1. 4H-SiC, C–C defect pair (CSi–CSi), 4H host, spin-1/2 pair with charge +1 on two quasi-cubic silicon sites, roughly C1 symmetry: r2SCAN on HSE06 geometries total spin population on the C atoms 0.94 electrons, total spin population on the Si atoms 0.06 electrons
2. C (Fd-3m), Cr on C's site, charge 0, spin 1, about Td symmetry: DD-PBE0 on HSE06 geometries total spin population on the C atoms 0.08 electrons, total spin population on the Cr atoms 1.92 electrons